crystal	space group	theory	result
Sr3MnN3	P63/m, No. 176	r2SCAN meta-GGA	rms atomic displacement of strontium per Cartesian direction at 298 K 0.091 Å; rms atomic displacement of manganese per Cartesian direction at 298 K 0.077 Å; rms atomic displacement of nitrogen per Cartesian direction at 298 K 0.096 Å
CsLa2CuSe4	Cmcm, No. 63	r2SCAN+rVV10	rms atomic displacement of cesium per Cartesian direction at 298 K 0.125 Å; rms atomic displacement of lanthanum per Cartesian direction at 298 K 0.093 Å; rms atomic displacement of copper per Cartesian direction at 298 K 0.129 Å; rms atomic displacement of selenium per Cartesian direction at 298 K 0.104 Å
Sc4GeTe4	C2/m, No. 12	r2SCAN+rVV10	rms atomic displacement of scandium per Cartesian direction at 298 K 0.091 Å; rms atomic displacement of germanium per Cartesian direction at 298 K 0.080 Å; rms atomic displacement of tellurium per Cartesian direction at 298 K 0.089 Å
LiDyS2	R-3m, No. 166	r2SCAN meta-GGA	rms atomic displacement of lithium per Cartesian direction at 298 K 0.194 Å; rms atomic displacement of dysprosium per Cartesian direction at 298 K 0.088 Å; rms atomic displacement of sulfur per Cartesian direction at 298 K 0.090 Å
Ti6Ge5	Ibam, No. 72	r2SCAN meta-GGA	rms atomic displacement of titanium per Cartesian direction at 298 K 0.072 Å; rms atomic displacement of germanium per Cartesian direction at 298 K 0.071 Å
RbDyO2	R-3m, No. 166	r2SCAN meta-GGA	rms atomic displacement of rubidium per Cartesian direction at 298 K 0.105 Å; rms atomic displacement of dysprosium per Cartesian direction at 298 K 0.067 Å; rms atomic displacement of oxygen per Cartesian direction at 298 K 0.080 Å
SrYCuS3	Pnma, No. 62	r2SCAN meta-GGA	rms atomic displacement of strontium per Cartesian direction at 298 K 0.103 Å; rms atomic displacement of yttrium per Cartesian direction at 298 K 0.082 Å; rms atomic displacement of copper per Cartesian direction at 298 K 0.110 Å; rms atomic displacement of sulfur per Cartesian direction at 298 K 0.087 Å
rhombohedral B13C2	-	r2SCAN meta-GGA	rms atomic displacement of boron per Cartesian direction at 298 K 0.060 Å; rms atomic displacement of carbon per Cartesian direction at 298 K 0.056 Å
KNdTe2	R-3m, No. 166	r2SCAN+rVV10	rms atomic displacement of potassium per Cartesian direction at 298 K 0.141 Å; rms atomic displacement of neodymium per Cartesian direction at 298 K 0.109 Å; rms atomic displacement of tellurium per Cartesian direction at 298 K 0.109 Å
tribarium diantimonide	P-3m1, No. 164	r2SCAN+rVV10	rms atomic displacement of barium per Cartesian direction at 298 K 0.138 Å; rms atomic displacement of antimony per Cartesian direction at 298 K 0.120 Å
In2CrS4	Imma	r2SCAN meta-GGA	rms atomic displacement of indium per Cartesian direction at 298 K 0.103 Å; rms atomic displacement of chromium per Cartesian direction at 298 K 0.102 Å; rms atomic displacement of sulfur per Cartesian direction at 298 K 0.100 Å
La3ZnAlS7	P63	r2SCAN meta-GGA	rms atomic displacement of lanthanum per Cartesian direction at 298 K 0.093 Å; rms atomic displacement of zinc per Cartesian direction at 298 K 0.116 Å; rms atomic displacement of aluminum per Cartesian direction at 298 K 0.091 Å; rms atomic displacement of sulfur per Cartesian direction at 298 K 0.097 Å